First-principles data

Formula	Symmetry	Theory	Result
Li₂CoCrO₄	P2/m	r2SCAN+U	mean Bader charge (Li) 0.90 e; mean Bader charge (Co) 1.47 e; mean Bader charge (Cr) 1.82 e; mean Bader charge (O) -1.27 e
LiCu₆Al	P6̄m2	r²SCAN	mean Bader charge (Li) 0.84 e; mean Bader charge (Cu) -0.42 e; mean Bader charge (Al) 1.66 e
CuCdGe2O6	C2/c	r2SCAN+U	mean Bader charge (Cu) 1.26 e; mean Bader charge (Cd) 1.38 e; mean Bader charge (Ge) 2.49 e; mean Bader charge (O) -1.27 e
Y2Cu2Sb	P4/mbm	r²SCAN	mean Bader charge (Y) 1.60 e; mean Bader charge (Cu) -1.03 e; mean Bader charge (Sb) -1.13 e
Sr₂MnFeO₆	Fm3̄m	r2SCAN+U	mean Bader charge (Sr) 1.63 e; mean Bader charge (Mn) 1.97 e; mean Bader charge (Fe) 1.97 e; mean Bader charge (O) -1.20 e
Y8GeSe3S4	R-3m	r²SCAN	mean Bader charge (Y) 1.73 e; mean Bader charge (Ge) -2.18 e; mean Bader charge (Se) -1.56 e; mean Bader charge (S) -1.73 e
K₄Al₂Nb₁₁O₂₀F	I4/mmm	r²SCAN	mean Bader charge (K) 0.87 e; mean Bader charge (Al) 2.56 e; mean Bader charge (Nb) 1.77 e; mean Bader charge (O) -1.36 e; mean Bader charge (F) -0.84 e
TiTaBi	P4/nmm	r2SCAN+rVV10	mean Bader charge (Ti) 0.96 e; mean Bader charge (Ta) -0.37 e; mean Bader charge (Bi) -0.59 e
Ta3AsSe3	P63/m	r²SCAN	mean Bader charge (Ta) 1.32 e; mean Bader charge (As) -1.29 e; mean Bader charge (Se) -0.89 e
BaMnSi3O9	P-6c2	r2SCAN+U	mean Bader charge (Ba) 1.71 e; mean Bader charge (Mn) 2.15 e; mean Bader charge (Si) 3.33 e; mean Bader charge (O) -1.54 e
Y₃AlN	Pm3̄m	r²SCAN	mean Bader charge (Y) 1.48 e; mean Bader charge (Al) -2.34 e; mean Bader charge (N) -2.09 e
MgMnO(PO₄)	Cc	r2SCAN+U	mean Bader charge (Mg) 1.78 e; mean Bader charge (Mn) 1.90 e; mean Bader charge (P) 3.88 e; mean Bader charge (O) -1.51 e
SrAu6Al	P4/mmm	r²SCAN	mean Bader charge (Sr) 1.48 e; mean Bader charge (Au) -0.59 e; mean Bader charge (Al) 2.09 e
α-BP₃N₆	-	r²SCAN	mean Bader charge (B) 2.31 e; mean Bader charge (P) 3.64 e; mean Bader charge (N) -2.20 e
Pd₈Ge₂P	C2/m	r²SCAN	mean Bader charge (Pd) -0.13 e; mean Bader charge (Ge) 0.49 e; mean Bader charge (P) 0.05 e
CsLi₂I₃	P4̄m2	r2SCAN+rVV10	mean Bader charge (Cs) 0.81 e; mean Bader charge (Li) 0.89 e; mean Bader charge (I) -0.87 e
Hf₃PtAl₃Ge₂	P6̄2m	r²SCAN	mean Bader charge (Hf) 1.42 e; mean Bader charge (Pt) -4.02 e; mean Bader charge (Al) 1.54 e; mean Bader charge (Ge) -2.42 e
Pd₁₂Cu₆Au	R3̄	r²SCAN	mean Bader charge (Pd) -0.12 e; mean Bader charge (Cu) 0.26 e; mean Bader charge (Au) -0.17 e
Y6As3TeSe2	C2/m	r2SCAN+rVV10	mean Bader charge (Y) 1.75 e; mean Bader charge (As) -1.99 e; mean Bader charge (Te) -1.45 e; mean Bader charge (Se) -1.54 e
2H delafossite AuAlO₂	-	r²SCAN	mean Bader charge (Au) 0.44 e; mean Bader charge (Al) 2.58 e; mean Bader charge (O) -1.51 e
ZrTiNb	Pm	r²SCAN	mean Bader charge (Zr) 0.12 e; mean Bader charge (Ti) 0.49 e; mean Bader charge (Nb) -0.61 e
MnPd₃In₂	P4/mmm	r²SCAN	mean Bader charge (Mn) 0.86 e; mean Bader charge (Pd) -0.69 e; mean Bader charge (In) 0.61 e
Hf2CuAs3	P-4m2	r²SCAN	mean Bader charge (Hf) 1.74 e; mean Bader charge (Cu) -0.11 e; mean Bader charge (As) -1.12 e
Mg₂MnB₆	Pbam	r²SCAN	mean Bader charge (Mg) 1.70 e; mean Bader charge (Mn) 0.75 e; mean Bader charge (B) -0.69 e